## AgBi (space group P6₃/mmc)
r2SCAN+rVV10 results
calculated band gap: 0.00 eV
lab value: AgBi (phase not stated): band gap 0 eV (a metal, no gap)

## SmPSe₄ (space group P1̄)
r2SCAN+rVV10 results
closest P–Se contact distance: 2.16 angstrom
closest Sm–Se contact distance: 2.90 angstrom